| formula | symmetry | case | functional | remark | result |
|---|---|---|---|---|---|
| AlNaP₂Se₆ | C2, #5 | - | rVV10 | - | volume 25.0 Å³ per atom |
| Pt5GaAs | P4/mmm | - | r²SCAN | - | lattice constant a 3.951 Å; lattice constant c 7.059 Å |
| InSr₂As₂(100) surface | Cmc2₁, #36 | d_slab = 4.3 Å | r²SCAN | doubtful: it includes the strain energy of another functional's geometry | surface energy 0.53 J/m² |
| Al2SiSe | I-42d | Ge substituting for Si, 1 in 8 | PBEsol | - | calculated widest gap near the Fermi level 1.068 eV; calculated gap between filled and empty levels 1.068 eV |
| CuBaSi(100) surface | P4/nmm, #129 | d_slab = 6.2 Å | PET-OMAD-S (machine-learned potential) | - | surface energy 0.52 J/m² |
| Al₆Sr₅ | P6̄m2, #187 | barium substituting for strontium (Ba(Sr)) (14-fold site), on 1 of 20 sublattice sites | r2SCAN+SOC | - | density of states within about 0.4 eV of the Fermi level 0.549 states/eV per atom |
| Cu₁₄Au₁₉Pt₂ | P1̄, #2 | intermediate pair configuration | LDA | doubtful: it includes the strain energy of another functional's geometry | interaction energy of the pair (negative for attraction) 0.236 eV |
| GaPd₁₄Mn | P4/mmm, #123 | - | r2SCAN+rVV10 | - | density of states within about 0.4 eV of the Fermi level 1.049 states/eV per atom; spin polarisation near the Fermi level -11.89 %; largest spin moment on one atom 4.269 μB |
| Cd₂STe(100) surface | Pmn2₁, #31 | d_slab = 10.9 Å | PBEsol | - | electron affinity 4.14 eV |
| Cu₄PtTi | F4̄3m, #216 | tantalum substituting for titanium (Ta(Ti)), on 1 of 4 sublattice sites | PET-OMat-S (machine-learned potential) | - | substitution energy 0.43 eV |
| InRuSc | - | (10-10) film, with a thickness of about 11 Å, orientation given in the ordered crystal's own axes | HSE06 | - | work function 4.19 eV |
| PdNb₂(100) surface | Fmmm, #69 | d_slab = 9.0 Å | MACE-MPA-0 (machine-learned potential) | - | surface energy 2.21 J/m² |
| CoNbSi | F4̄3m, #216 | nickel substituting for cobalt (Ni(Co)), on 1 of 16 sublattice sites | r²SCAN | doubtful: the moment doesn't fit the electron count, so bands are partly filled on this k-mesh | net spin moment of the cell 0.555 μB; largest spin moment on one atom 0.063 μB |
| Pd₉Ta₂Mg | P4/mmm, #123 | neutral antisite tantalum on the palladium sublattice (Ta(Pd)) (site 3 of 4), 24 atoms per supercell, pure elements as reference | r²SCAN | - | defect formation energy 1.17 eV |
| Hf₃N₂O₃ | Cm, #8 | selenium substituting for nitrogen (Se(N)) (site 1 of 4), on 1 of 8 sublattice sites | DSH | - | calculated gap between filled and empty levels 1.756 eV; net spin moment of the cell 1 μB; largest spin moment on one atom 0.167 μB |
| Sn₂Al₃FeY₃(101̄0) surface | P6̄2m, #189 | d_slab = 18.6 Å | mBEEF | - | density of states within about 0.2 eV of the Fermi level 0.422 states/eV per atom |
| InSbSe | Cm, #8 | sheet, 2-layer slab | PET-OMat-S+D3(BJ) (machine-learned potential) | - | cleavage energy 0.34 J/m² |
| Al₅Ga₃P₆As₂ | Pm, #6 | neutral aluminum monovacancy (V(Al)) (site 2 of 5), supercell of 32 atoms | r²SCAN | - | mean outward shift of the defect site's first shell of neighbours -0.032 Å; largest shift of a host atom 0.084 Å |
| Pd₃NbMg₂(101) surface | P4/mmm, #123 | d_slab = 14.1 Å | optB86b-vdW | - | density of states within about 0.2 eV of the Fermi level 0.556 states/eV per atom |
| La2ZnTiO6 | P21/c | Hf substituting for La, 1 in 8 | r²SCAN | doubtful: two programs disagree under PBEsol | substitution energy 2.24 eV |
| Ru₆Hf₂C | Fm3̄m, #225 | - | TPSS | - | density of states within about 0.4 eV of the Fermi level 0.981 states/eV per atom |
| K₂RbI₃ | Immm, #71 | strontium substituting for potassium (Sr(K)), on 1 of 10 sublattice sites | r2SCAN+SOC | doubtful: it includes the strain energy of another functional's geometry | substitution energy 1.40 eV |
| In₄Au₃Sb₂(010) surface | Immm, #71 | d_slab = 9.4 Å | HISS | doubtful: it includes the strain energy of another functional's geometry | surface energy 0.46 J/m² |
| AmOCl (americium oxychloride) | P4/nmm, #129 | neutral oxygen monovacancy (V(O)), 24 atoms per supercell, pure elements as reference | HSE06 | doubtful: it includes the strain energy of another functional's geometry | defect formation energy 5.25 eV |